When the reaction O-H* + Hf(MeCp)2Me2 → O-Hf(MeCp)2Me* + CH4 (Hf(MeCp)2Me2 = dimethylbis(methylcyclopentadienyl)hafnium) at a full inhibitor layer of bis(dimethylamino)dimethylsilane (bound by SiMe2(NMe2)2 + H* → SiC4H12N* + C2H7N; 1.7 per nm²) on amorphous HfO2 with 6.7 OH per nm² (1.19 nm² cell, gas at 10 Pa) is calculated with transition-state theory on rev-vdW-DF2//r²SCAN+rVV10 (remark: not checked against measurements; one patch of a glass that a learned potential made; with estimated vibrations), the log10 of the reverse rate constant in s⁻¹ (250 °C) is -14.0, the Arrhenius activation energy of desorption of the gaseous product (250 °C) is 0.11 eV, the log10 of the rate constant of desorption of the gaseous product in s⁻¹ (250 °C) is 11.9 and the log10 of the reaction probability per collision (250 °C) is -20.1. We ran r²SCAN ΔSCF on an O atom (neighbours Ga at 1.84 Å (which has 4 O), In at 2.10 Å (4 O), In at 2.15 Å (6 O); 2.65 Å from the defect) at an O vacancy (charge 0; the missing O was bonded to 1 In, 1 Ga and 2 Zn; nearest metals Zn at 2.1 Å, Ga at 2.2 Å, In at 2.3 Å, Zn at 2.4 Å and Zn at 3.0 Å) in amorphous InGaZnO4 of low density (4.75 g/cm³) (remark: not checked against measurements; a learned potential made the glass) and found that its core-level O 1s binding-energy shift (relative to its element's mean in the defect-free film) is 0.09 eV. When the reaction O2* → 2 O* on Ir(111) precovered with 1.9 (MeCp) per nm² (1.61 nm² cell) is calculated with r²SCAN+rVV10//rev-vdW-DF2 (remark: the same calculation in rev-vdW-DF2 missed its lab check on clean surfaces' barriers; the clean surface's cell may differ in width), the energy of the transition state less that on the clean surface, both relative to the gas is -0.22 eV. When a surface Mo atom (bonded to O and 10 Mo, and to O and C of the adsorbate; 1.2 Å below the adsorbate-free surface's top heavy atom; one of 2 alike) beside intact adsorbed CoCp(CO)2 on Mo(110), with half a layer of O in threefold hollows (2×1) (coverage 0.89 per nm²) is calculated with r²SCAN ΔSCF on r²SCAN+rVV10 geometries (remark: its lab check passed, but had no case like this), the core-level Mo 3d5/2 binding energy (from the Fermi level, calibrated to one measured line) is 228.19 eV, the core-level Mo 3d5/2 binding-energy shift (relative to the substrate's own line) is 0.29 eV, the initial-state part of the Mo 3d5/2 shift (relative to the substrate's own line) is 0.38 eV and the final-state (screening) part of the Mo 3d5/2 shift (relative to the substrate's own line) is -0.09 eV.